Calculated properties

At the RPBE//r²SCAN+rVV10 level, the reaction N-Ta(NMe2)4* + NH3 + NH3 → N-Ta(NH2)(NMe2)3* + HNMe2 + NH3 (co-reactant's ligand exchange; following N-H* + Ta(NMe2)5 → N-Ta(NMe2)4* + HNMe2; the grafted Ta is bonded to one NH of the surface) on (0001)-oriented beta-Si₃N₄ with surface concentrations of 6.0 NH₂/nm2 and 6.0 NH/nm2 (in-plane supercell area of 1.50 nm²) (remark: not checked against measurements) shows a co-adsorption energy of both molecules before reaction (negative if bound) of 0.06 eV, a reaction energy (from the separated reactants to the separated products) of -0.48 eV, a reaction energy (from the separated reactants to the separated products, at the best site found) of -0.64 eV, a reaction energy (from the separated reactants to the adsorbed products, before desorption) of 0.37 eV and a desorption energy of both gaseous products of -0.86 eV. At the optB88-vdW//rev-vdW-DF2 level, the Si₂H₆* → 2 SiH₃* step on the Si-terminated NiSi₂(111) surface at a precoverage of 1.7 PF₃ per nm² (in-plane cell area 1.15 nm²) (remark: the same calculation in rev-vdW-DF2 missed its lab check on clean surfaces' barriers; only an estimate, as no saddle converged) shows an activation barrier from the adsorbed reactant of 0.87 eV, an energy of the transition state relative to the gas-phase reactant of 0.33 eV and an energy of the transition state less that on the clean surface, both relative to the gas of -0.15 eV. According to binary-encounter-Bethe (BEB) theory on G0W0 levels//ωB97X-D3(BJ), gaseous GeClBr3 (name: tribromochlorogermane) (remark: not checked against measurements) has an electron energy at the peak of the ionization cross section of 62 eV. According to RPBE//rev-vdW-DF2, the reaction Co(tmeda)Cl2* → CoCl2* + tmeda* on Co/Si-terminated CoSi(100) precovered with 20.5 Co per nm² (1.56 nm² cell, tmeda: tetramethylethylenediamine) (remark: may include the slab's own magnetism; an adsorbed state may be short-lived; it may split as it lands; only an estimate, as no saddle converged; the top lies below the separated reactants or products) has an activation barrier from the adsorbed reactant of -0.09 eV.